Computed values

Calculations on the (Cl_O–Y_Zr) defect complex in monoclinic zirconia [P21/c] (charge +1, spin 1/2, on the O site with 3 Zr at a mean 2.09 Å, about C1 symmetry, nucleus: O with 3 Zr at 2.21 to 2.30 Å and 1 Cl at 2.37 Å, with the most spin) with r²SCAN on HSE06 geometries (remark: this charge is never the stable one) yield an eQV_zz/h at the ¹⁷O nucleus of -11.7 MHz and a Voronoi spin population of the atom of 0.704 electrons.

With r²SCAN on HSE06 geometries, we obtain for the (C_O–Si_Hf) defect complex in baddeleyite-type hafnium oxide (charge -1, spin 1/2, on the O site with 4 Hf at a mean 2.20 Å, about C1 symmetry, nucleus: O with 3 Hf at 2.06 to 2.11 Å, 2.56 Å from the atom with the most spin) (remark: this charge is never the stable one) an eQV_zz/h at the ¹⁷O nucleus of 1.49 MHz and a Voronoi spin population of the atom of 0.082 electrons.